Computed values

Ta2O5 (amorphous, 4.7 surface OH per nm²), surface Ta atom (bonded to 5 O, and to O of the adsorbate; 1.9 Å below the adsorbate-free surface's top heavy atom) beside intact adsorbed MoO2Cl2, adsorbed at an areal density of 0.79/nm²
functional: r2SCAN ΔSCF on r2SCAN+rVV10 geometries
remark: its lab check passed, but had no case like this; one small patch, and a learned potential made the glass; the surface is metastable, as it has a lower form; its calibration, in a metal, may not carry over; less sure for a transition metal in a compound
core-level Ta 4f7/2 binding energy (from the vacuum level of the adsorbate-free surface, calibrated to one measured line): 31.06 eV

clean Ta(110), surface Ta atom (bonded to H and 10 Ta, and to C and Pt of the adsorbate; 0.2 Å above the adsorbate-free surface's top heavy atom) beside reacted Pt(MeCp)Me3 (split into C8H13Pt (on Ta) and CH3 (on Ta)), adsorbed at an areal density of 0.81/nm²
functional: r2SCAN ΔSCF on r2SCAN+rVV10 geometries
remark: its lab check passed, but had no case like this; other products may be lower
core-level Ta 4f7/2 binding energy (from the Fermi level, calibrated to one measured line): 22.29 eV
core-level Ta 4f7/2 binding-energy shift (relative to the substrate's own line): 0.72 eV
initial-state part of the Ta 4f7/2 shift (relative to the substrate's own line): 0.87 eV
final-state (screening) part of the Ta 4f7/2 shift (relative to the substrate's own line): -0.15 eV

distorted cubic TaN(100) without adsorbates, surface Ta atom (bonded to 5 N and H; 0.7 Å below the adsorbate-free surface's top heavy atom) beside intact adsorbed Sn(NMe2)4, adsorbed at an areal density of 0.65/nm²
functional: RPBE ΔSCF on r2SCAN+rVV10 geometries
remark: its lab check passed, but had no case like this; the thin slab distorts; the surface is metastable, as it has a lower form; the slab is probably too thin, so it may be 0.4 eV off; its calibration, in a metal, may not carry over; at best metastable, as a reacted form is lower
core-level Ta 4f7/2 binding energy (from the Fermi level, calibrated to one measured line): 23.63 eV

β-Si3N4(0001) with 6.0 NH2 and 6.0 NH per nm², Ta atom (in C12H29N3Ta; bonded to 3 N, and to N of the surface) of the adsorbed product of the step N-H* + Ta(NtBu)(NEt2)3 → N-Ta(NtBu)(NEt2)2* + HNEt2, coverage 0.67 per nm²
functional: PBEsol ΔSCF on r2SCAN+rVV10 geometries
remark: its lab check passed, but had no case like this; its calibration, in a metal, may not carry over; the product may have lower forms; less sure for a transition metal in a compound
core-level Ta 4f7/2 binding energy (from the vacuum level of the adsorbate-free surface, calibrated to one measured line): 27.85 eV

hydroxylated monoclinic HfO2(-111), with 2.3 terminal OH and 2.3 bridging OH per nm², Ta atom (bonded to 5 F, and to 2 O of the surface) of intact adsorbed TaF5, coverage 0.76 per nm²
functional: HSE06 ΔSCF on r2SCAN+rVV10 geometries
remark: its lab check passed, but had no case like this; partly dissociated, with a bond stretched by over 18%; its calibration, in a metal, may not carry over; a bond of the surface opens; less sure for a transition metal in a compound
core-level Ta 4f7/2 binding energy (from the vacuum level of the adsorbate-free surface, calibrated to one measured line): 32.95 eV

fluorine-terminated (101) surface of α-cristobalite SiO2 with 4.9 F atoms/nm², Ta atom (bonded to 5 Cl, and to F of the surface) of intact adsorbed TaCl5, adsorbed at an areal density of 0.61/nm²
functional: PBEsol ΔSCF on r2SCAN+rVV10 geometries
remark: its lab check passed, but had no case like this; its calibration, in a metal, may not carry over; less sure for a transition metal in a compound
core-level Ta 4f7/2 binding energy (from the vacuum level of the adsorbate-free surface, calibrated to one measured line): 32.67 eV

(2×1)-reconstructed Si(100) surface with one Si–OH and one Si–H per dimer, all Si–OH on the same side of the row, Ta atom (bonded to 5 F, and to O of the surface) of intact adsorbed TaF5, adsorbed at an areal density of 0.85/nm²
functional: HSE06 ΔSCF on r2SCAN+rVV10 geometries
remark: its lab check passed, but had no case like this; the surface is metastable, as it has a lower form; its calibration, in a metal, may not carry over; less sure, as electrons probably drifted into a level that the hole pulls down; less sure for a transition metal in a compound
core-level Ta 4f7/2 binding energy (from the vacuum level of the adsorbate-free surface, calibrated to one measured line): 32.52 eV